First-principles data

| Compound | Space group | Functional | Result | experiment |
|---|---|---|---|---|
| calcium scandium platinum boride Ca2ScPt5B2 | P4/mbm | DFT (r2SCAN) | density ρ 11.77 g/cm^3; energy relative to competing phases 184 meV/atom; E_coh per atom 5.69 eV atom⁻¹; total DOS at the Fermi energy 0.38 per eV per atom | - |
| Th2ZnAs2O2 | P-4m2 | DFT (r2SCAN) | density ρ 8.80 g/cm^3; energy relative to competing phases -22 meV/atom; E_coh per atom 5.93 eV atom⁻¹ | - |
| L12 LaSn3 | - | DFT (PBE) | density ρ 7.35 g/cm^3; energy relative to competing phases -22 meV/atom; E_coh per atom 4.01 eV atom⁻¹; total DOS at the Fermi energy 0.76 per eV per atom | - |
| rutile (TiO2) | - | r²SCAN+rVV10 | density ρ 4.28 g/cm^3; energy relative to competing phases 9 meV/atom; E_coh per atom 6.91 eV atom⁻¹ | density 4.17 g/cm³ (rutile), cohesive energy 458 kcal/mol, or 6.62 eV per atom (rutile) |
| molybdenum antimonide Mo3Sb | Pm-3n | DFT (r2SCAN) | density ρ 10.31 g/cm^3; energy relative to competing phases 106 meV/atom; E_coh per atom 4.74 eV atom⁻¹; total DOS at the Fermi energy 0.59 per eV per atom | - |
| BaPoO3 | Pnma | DFT (r2SCAN) | density ρ 6.62 g/cm^3; energy relative to competing phases 50 meV/atom; E_coh per atom 4.45 eV atom⁻¹ | - |
| Th-Co-Tl compound Th2Co2Tl | Pmmn | r²SCAN+rVV10 | density ρ 12.31 g/cm^3; E_coh per atom 5.20 eV atom⁻¹; total DOS at the Fermi energy 0.634 per eV per atom | - |
| C15 LaMg2 | Fd-3m | DFT (r2SCAN) | density ρ 3.68 g/cm^3; energy relative to competing phases -9 meV/atom; E_coh per atom 2.60 eV atom⁻¹; total DOS at the Fermi energy 0.73 per eV per atom | density 3.677 g/cm³ |
| Hg3Te2IBr | C2/m | r²SCAN+rVV10 | density ρ 7.61 g/cm^3; energy relative to competing phases 3 meV/atom; E_coh per atom 1.80 eV atom⁻¹ | Hg3Te2IBr (monoclinic): density 7.585 g/cm³ (calculated from lattice parameters, X-ray density) |
| actinium tungsten nitride AcWN3 | R3c | DFT (r2SCAN) | density ρ 11.07 g/cm^3; energy relative to competing phases -80 meV/atom; E_coh per atom 6.37 eV atom⁻¹ | - |
| scandium indium oxide ScInO3 | Ibca | DFT (r2SCAN) | density ρ 5.51 g/cm^3; energy relative to competing phases 30 meV/atom; E_coh per atom 5.81 eV atom⁻¹ | - |
| Tc3Al3Ge2Si | C2 | DFT (r2SCAN) | density ρ 7.30 g/cm^3; E_coh per atom 5.17 eV atom⁻¹ | - |
| ZrGeSi | Cmcm | DFT (r2SCAN) | density ρ 6.06 g/cm^3; energy relative to competing phases 6 meV/atom; E_coh per atom 5.39 eV atom⁻¹; total DOS at the Fermi energy 0.20 per eV per atom | - |
| Ra-Pd compound Ra3Pd8 | R3m | DFT (r2SCAN) | density ρ 9.95 g/cm^3; energy relative to competing phases 60 meV/atom; E_coh per atom 3.76 eV atom⁻¹; total DOS at the Fermi energy 0.58 per eV per atom | - |
| cesium lithium tungsten oxide CsLiWO4 | P2_1/c | DFT (r2SCAN) | density ρ 4.81 g/cm^3; energy relative to competing phases 12 meV/atom; E_coh per atom 5.50 eV atom⁻¹ | - |
| barium palladium phosphide Ba4Pd5P3 | P1 | DFT (r2SCAN) | density ρ 6.26 g/cm^3; energy relative to competing phases 75 meV/atom; E_coh per atom 4.15 eV atom⁻¹; total DOS at the Fermi energy 0.48 per eV per atom | - |